Compound; Symmetry; System; Method; Result
SiC (carborundum); Amm2; (001)-plane biaxial strain: +3%, cell clamped out of plane; DFT-PBEsol; "nearest-neighbor distance averaged over all atoms 1.820 Å; shortest C nearest-neighbour distance 1.667 Å; maximum distance from C to its first-shell neighbors 1.925 Å"
barium titanium niobium oxide Ba2TiNbO6; P4/mmm; with the lattice vectors of Ba2HfNbO6; DFT-PBEsol; "nearest-neighbor distance averaged over all atoms 2.214 Å; avg. NN distance at the Ti site (6 neighbors) 2.068 Å"
NiCo2As2Cl2; Cm; +0.75% shear strain between [010] and [001]; DFT-PBEsol; "nearest-neighbor distance averaged over all atoms 2.208 Å; shortest As nearest-neighbour distance 2.166 Å; maximum distance from As to its first-shell neighbors 2.456 Å"
defect chalcopyrite zinc aluminum selenide; -; -3% strain along [001], no Poisson relaxation; DFT-PBE; "nearest-neighbor distance averaged over all atoms 2.420 Å; shortest Al nearest-neighbour distance 2.409 Å; maximum distance from Al to its first-shell neighbors 2.415 Å"
tantalum niobium phosphide TaNb2P3; Imm2; [010], [100] shear strain component = +2.25%; DFT-PBEsol; "nearest-neighbor distance averaged over all atoms 2.498 Å; shortest P nearest-neighbour distance 2.496 Å; maximum distance from P to its first-shell neighbors 2.550 Å"
HfTi2Nb3C5N; Cm; [001], [010] shear strain component = +2.25%; DFT-PBEsol; "nearest-neighbor distance averaged over all atoms 2.157 Å; shortest N nearest-neighbour distance 2.113 Å; maximum distance from N to its first-shell neighbors 2.309 Å"
intermetallic Al3Ni2; R-3m; (11-20)-plane biaxial strain: +3%, cell clamped out of plane; DFT-PBEsol; "nearest-neighbor distance averaged over all atoms 2.502 Å; shortest Al nearest-neighbour distance 2.441 Å; maximum distance from Al to its first-shell neighbors 2.966 Å"
Ni2OSI2; Pmm2; [010], [001] shear strain component = +3.6%; rev-vdW-DF2; "nearest-neighbor distance averaged over all atoms 2.349 Å; shortest S nearest-neighbour distance 2.243 Å; maximum distance from S to its first-shell neighbors 2.352 Å"
AlB3N2P2; R3m; with the lattice vectors of AlB3N2As2; DFT-PBEsol; "nearest-neighbor distance averaged over all atoms 1.851 Å; avg. NN distance at the P site (4 neighbors) 1.972 Å"
vanadium platinum telluride VPtTe4; P2/m; (001)-plane biaxial strain: +2%, cell clamped out of plane; PBE+D3(BJ); "nearest-neighbor distance averaged over all atoms 2.707 Å; shortest V nearest-neighbour distance 2.698 Å; maximum distance from V to its first-shell neighbors 2.738 Å"
one-dimensional long-period superstructure PdCu3; P4/mmm; +3.6% shear strain between [001] and [100]; DFT-PBEsol; "nearest-neighbor distance averaged over all atoms 2.533 Å; shortest Cu nearest-neighbour distance 2.523 Å; maximum distance from Cu to its first-shell neighbors 2.638 Å"
NbWS2Se2; P-6m2; (0001)-plane biaxial strain: +3%, cell clamped out of plane; PBE+D3(BJ); "nearest-neighbor distance averaged over all atoms 2.522 Å; shortest W nearest-neighbour distance 2.460 Å; maximum distance from W to its first-shell neighbors 2.460 Å"
lead zirconium tin oxide Pb2ZrSnO6; P4/mmm; with the lattice vectors of Pb2TiSnO6; DFT-PBE; "nearest-neighbor distance averaged over all atoms 2.181 Å; avg. NN distance at the Zr site (6 neighbors) 2.033 Å"
Pd2GeSi; P21/m; +3% shear strain between [001] and [100]; DFT-r2SCAN; "nearest-neighbor distance averaged over all atoms 2.469 Å; shortest Pd nearest-neighbour distance 2.457 Å; maximum distance from Pd to its first-shell neighbors 3.107 Å"
cadmium tin sulfide CdSn4S5; I4/mmm; (001)-plane biaxial strain: +1.5%, cell clamped out of plane; DFT-PBEsol; "nearest-neighbor distance averaged over all atoms 2.673 Å; shortest Cd nearest-neighbour distance 2.598 Å; maximum distance from Cd to its first-shell neighbors 2.897 Å"
hafnium vanadium sulfide HfVS4; -; two-dimensional structure, with the lattice vectors of HfVSe4; DFT-PBEsol; "nearest-neighbor distance averaged over all atoms 2.429 Å; thickness between the outermost atoms 2.862 Å; avg. NN distance at the S site (3 neighbors) 2.469 Å"
nickel palladium silicide NiPdSi; F-43m; with the lattice vectors of PtPdSi; DFT-PBE; "nearest-neighbor distance averaged over all atoms 2.482 Å; avg. NN distance at the Ni site (4 neighbors) 2.482 Å"
Sc2CCl2; P-3m1; on the lattice of Ti2CCl2; rVV10; "nearest-neighbor distance averaged over all atoms 2.368 Å; avg. NN distance at the Sc site (3 neighbors) 2.254 Å"
Ti3Se5S; -; two-dimensional structure; DFT-PBE; "nearest-neighbor distance averaged over all atoms 2.500 Å; thickness between the outermost atoms 3.121 Å; lattice parameter along the a axis 6.091 Å; avg. NN distance at the Ti site (6 neighbors) 2.543 Å"
WNbCN; Pmm2; with the lattice vectors of TaNbCN; DFT-PBEsol; "nearest-neighbor distance averaged over all atoms 2.210 Å; avg. NN distance at the W site (6 neighbors) 2.213 Å"
Co2Cu2AlGaAs2; Pm; +2.4% biaxial strain in the (100) plane, other dimensions held; DFT-PBE; "nearest-neighbor distance averaged over all atoms 2.383 Å; shortest Ga nearest-neighbour distance 2.412 Å; maximum distance from Ga to its first-shell neighbors 2.960 Å"
tungsten vanadium oxide WVO4; Cmmm; -3% strain along [100], no Poisson relaxation; DFT-PBEsol; "nearest-neighbor distance averaged over all atoms 1.915 Å; shortest V nearest-neighbour distance 1.910 Å; maximum distance from V to its first-shell neighbors 1.939 Å"
Pb2LaNbO6; C2/m; on the lattice of Ba2LaNbO6; DFT-PBE; "nearest-neighbor distance averaged over all atoms 2.180 Å; avg. NN distance at the Pb site (5 neighbors) 2.638 Å"
GeS (germanium(II) sulfide); -; two-dimensional structure, isotropic in-plane strain of +2.4%; DFT-r2SCAN; "nearest-neighbor distance averaged over all atoms 2.407 Å; thickness between the outermost atoms 2.587 Å; shortest S nearest-neighbour distance 2.407 Å; maximum distance from S to its first-shell neighbors 2.430 Å"